At the HSE06 level, B on Al's site next to interstitial N in wurtzite AlN (space group P63mc) (charge 0, spin 1/2, about Cs symmetry, nucleus: Al with 5 N at 1.86 to 2.28 Å, 2.28 Å from the atom with the most spin, mean of 2 alike) (remark: the isotropic part lacks core polarization) shows an a_iso(²⁷Al) of 20.7 MHz and a b(²⁷Al) = (A∥ − A_iso)/2 of 2.87 MHz.
According to DD-PBE0 on HSE06 geometries, Ga_Al–Hf_Al in corundum (Al2O3) (charge 0, spin 1/2, about C3 symmetry, nucleus: Al with 6 O at 1.80 to 2.00 Å, 2.91 Å from the atom with the most spin, mean of 3 alike) (remark: this charge is never the stable one; the isotropic part lacks core polarization) has an a_iso(²⁷Al) of -3.21 MHz and a b(²⁷Al) = (A∥ − A_iso)/2 of 0.52 MHz.